hexagonal La3BeSbS7 (P6_3, hexagonal); r2SCAN meta-GGA; Be–S nearest-neighbor distance: 2.14 Å; Sb–S nearest-neighbor distance: 2.51 Å; La–S nearest-neighbor distance: 2.80 Å
monoclinic Y4CoBi (C2/c, monoclinic); r2SCAN meta-GGA; Y–Co nearest-neighbor distance: 2.84 Å; Y–Bi nearest-neighbor distance: 3.22 Å
tetragonal BaSrRh2Sn2 (P4mm, tetragonal); r2SCAN meta-GGA; Rh–Sn nearest-neighbor distance: 2.67 Å; Sr–Rh nearest-neighbor distance: 3.25 Å; Ba–Rh nearest-neighbor distance: 3.46 Å
tetragonal Y4PSe3 (I4/mmm, tetragonal); r2SCAN meta-GGA; Y–P nearest-neighbor distance: 2.71 Å; Y–Se nearest-neighbor distance: 2.86 Å
monoclinic TaV6Mo2 (C2/m, monoclinic); r2SCAN meta-GGA; V–Mo nearest-neighbor distance: 2.58 Å; nearest-neighbour spacing d(V–V): 2.59 Å; Ta–V nearest-neighbor distance: 2.72 Å
orthorhombic Ni3SiP (Pmc2_1, orthorhombic); r2SCAN meta-GGA; Ni–P nearest-neighbor distance: 2.15 Å; Ni–Si nearest-neighbor distance: 2.25 Å
In3AlCl6 (Cmc21); r2SCAN+rVV10; Al–Cl nearest-neighbor distance: 2.12 Å; In–Cl nearest-neighbor distance: 2.82 Å
rhombohedral HfAu4Zn2 (R-3m, rhombohedral); r2SCAN meta-GGA; Au–Zn nearest-neighbor distance: 2.61 Å; Hf–Au nearest-neighbor distance: 2.80 Å
YAu2ZnAl2 (P-3m1); r2SCAN meta-GGA; Au–Al nearest-neighbor distance: 2.53 Å; Zn–Al nearest-neighbor distance: 2.82 Å; Y–Au nearest-neighbor distance: 3.15 Å
Y5Au2Bi (I4/mcm); r2SCAN meta-GGA; Y–Au nearest-neighbor distance: 3.01 Å; Y–Bi nearest-neighbor distance: 3.29 Å
CuSc6S4 (Cmcm); r2SCAN meta-GGA; Sc–S nearest-neighbor distance: 2.55 Å; Cu–Sc nearest-neighbor distance: 2.70 Å
hexagonal Hf3Zr3CoSb2 (P-62m, hexagonal); r2SCAN meta-GGA; Hf–Co nearest-neighbor distance: 2.57 Å; Zr–Sb nearest-neighbor distance: 2.97 Å
trigonal Nb3IBr7 (P3m1, trigonal); r2SCAN+rVV10; Nb–Br nearest-neighbor distance: 2.58 Å; Nb–I nearest-neighbor distance: 2.73 Å
monoclinic C15H16Br2Cl2O4V (P2/c, monoclinic); r2SCAN+rVV10; H–C nearest-neighbor distance: 1.08 Å; C–O nearest-neighbor distance: 1.21 Å; nearest-neighbour spacing d(C–C): 1.40 Å; C–Cl nearest-neighbor distance: 1.78 Å; V–C nearest-neighbor distance: 2.29 Å; V–Br nearest-neighbor distance: 2.54 Å
rhombohedral NaRuO3 (R-3, rhombohedral); r2SCAN meta-GGA; Ru–O nearest-neighbor distance: 1.94 Å; Na–O nearest-neighbor distance: 2.29 Å
triclinic KLiHg2F8 (P-1, triclinic); r2SCAN meta-GGA; Hg–F nearest-neighbor distance: 2.05 Å; Li–F nearest-neighbor distance: 2.10 Å; K–F nearest-neighbor distance: 2.54 Å